Simulation summary

When gaseous MgCp(iPr)⁺ (doublet, cation of: (cyclopentadienyl)(isopropyl)magnesium) is calculated with ωB97X-D3(BJ), the shortest Mg–C bond length (central atom to ligand) is 2.237 Å, the longest Mg–C distance from the central atom to a ligand is 2.264 Å and the angle subtended at Mg by C and the cyclopentadienyl ring centre is 175 degrees. We ran ωB97X-D3(BJ) on gaseous MgCp(CF3)⁺ (doublet, cation of: (cyclopentadienyl)(trifluoromethyl)magnesium) and found that its shortest Mg–C bond length (central atom to ligand) is 2.112 Å, its longest Mg–C distance from the central atom to a ligand is 2.467 Å and its angle subtended at Mg by C and the cyclopentadienyl ring centre is 176 degrees.